At the DFT-PBEsol level, the (11-20) surface of BaAgBi in P-6m2 (4.9 Å film) shows an electron affinity of 2.87 eV.
According to r2SCAN+rVV10, the (100) surface of AgZnAsO4 in I-4 (12.4 Å film) has an electron affinity of 5.36 eV.
According to BEEF-vdW, MgFeF4 (001) in C2/c (5.3 Å film) has an electron affinity of 4.59 eV.
In the lab, Bi2Te3 (R-3m) shows an electron affinity of 5.2 eV. At the DFT-HSE06 level, a nanosheet of rhombohedral bismuth telluride (3 layers) shows an electron affinity of 4.43 eV.
At the DFT-HSE06 level, LiUN2 (001) in I41/amd (11.0 Å film) (remark: doubtful) shows an electron affinity of 1.51 eV.
According to HSE12s, Cs2RbI3 (100) in Immm (8.0 Å film) has an electron affinity of 1.60 eV.
At the DFT-HSE06 level, SnSe3 (100) in P21/m (5.6 Å film) shows an electron affinity of 4.20 eV.
At the optB86b-vdW+U level, Se-site I in a sheet of vanadium diselenide (12.5% I) (remark: doubtful) shows an electron affinity of 4.96 eV.